{"formula": "reaction SiHCl3* → SiHCl2* + Cl* on Ni-terminated δ-Ni2Si(100) (axes b < a < c) precovered with 2.9 PF3 per nm²", "case": "1.05 nm² cell", "xc": "harmonic transition-state theory on rev-vdW-DF2", "remark": "this method missed its lab check on clean surfaces' barriers; the layer rearranges into a higher form than its reference, and a lower one may exist", "log10 of the backward rate constant in s⁻¹ (300 °C, per site at unit coverages)": 2.6, "log10 of the reaction probability per collision from the gas (300 °C, if the layer doesn't block it)": 0.0}
{"formula": "OH-terminated amorphous SiO2 (4.1 OH nm⁻²)", "case": "band of the O-H stretch of hydrogen-bonded OH bonded to Si (the 2nd highest in wavenumber of 3 such; one mode per cell) at the reacting site after the step O-H* + SiMe3(OEt) → O-SiMe2(OEt)* + CH4, 1.5 nm² cell", "xc": "GGA-PBEsol", "remark": "one small patch, and a learned potential made the glass; the product may have lower forms", "mean length of the stretching bonds [Å]": 1.007}
{"formula": "aluminum nitride", "case": "Mo-for-Al substitution (Mo_{Al}), charge +2, spin 1/2, about Cs symmetry, nucleus: Al with 4 N at 1.87 to 1.96 Å, 3.2 Å from the atom with the most spin, mean of 2 alike", "xc": "r2SCAN on HSE06 geometries", "quadrupole coupling eQVzz/h of ²⁷Al [MHz]": 6.70, "net spin on the atom (in its Voronoi cell) [electrons]": 0.009}
{"formula": "amorphous In-Ga-Zn oxide (In:Ga:Zn = 2:1:3)", "case": "O atom (bonded to 2 In and 2 Zn; 3.80 Å from the defect) at interstitial H (charge -1; as H on metal; nearest metals Zn at 1.6 Å, Zn at 1.7 Å, Ga at 2.5 Å, Zn at 2.5 Å and Ga at 3.0 Å)", "xc": "HSE06 on r2SCAN geometries", "remark": "such values missed their lab check; a learned potential made the glass; usually not the lowest form at this charge", "quadrupole coupling C_Q of ¹⁷O [MHz]": -2.13}
{"formula": "1.4×10²¹ cm⁻³ Be-doped InAlP2 (P-4m2 host, In-site dopant fraction 12.5%)", "case": "ordered alloy, periodic array of neutral dopants, at the undoped r2SCAN lattice, no spin-orbit coupling", "xc": "LAK on r2SCAN geometries", "remark": "not checked against measurements", "dopant scattering potential for holes (rms matrix element times cell volume, between states 0.78 Å⁻¹ apart and 0.21 eV from the band edge) [eV Å³]": 3}
{"formula": "baddeleyite-type hafnium oxide", "case": "Sn–Ta complex (Sn_{Hf}–Ta_{Hf}), charge 0, spin 1/2, about C1 symmetry", "xc": "r2SCAN on HSE06 geometries", "remark": "this charge is never the stable one", "net spin on all the Hf atoms [electrons]": 0.07, "net spin on all the O atoms [electrons]": 0.46, "net spin on all the Sn atoms [electrons]": 0.35, "net spin on all the Ta atoms [electrons]": 0.11}
{"formula": "Si DB backed by three C atoms near the interface of SiO2 with the polar faces of 4H-SiC, interface model 3", "case": "0.6 Å into the 4H-SiC from interface 1, the Si face, (0001), of 4H-SiC against SiO2, total charge 0, reaction: Si• + NH3 → Si-NH2 + H", "xc": "HSE06 hybrid DFT", "remark": "one path at one site in one model; the dangling bond's spin starts on another atom; the bonds that change differ from those named; the released atom ends up bonded, not free; not checked against measurements", "energy of the initial state relative to the neutral dangling bond alone and NH3 in the gas [eV]": -0.82, "energy of the transition state relative to the neutral dangling bond alone and NH3 in the gas [eV]": -0.06, "energy of the final state relative to the neutral dangling bond alone and NH3 in the gas [eV]": -1.75}
{"formula": "reaction Si2H6* + Cl* → SiH3SiH2* + HCl* on Si-terminated MnP-type RhSi(011) (axes b < a < c) precovered with 8.8 Cl per nm²", "case": "1.58 nm² cell", "xc": "rev-vdW-DF2", "remark": "not checked against measurements; an adsorbed state may be short-lived", "reaction energy (each species adsorbed separately) [eV]": -0.38}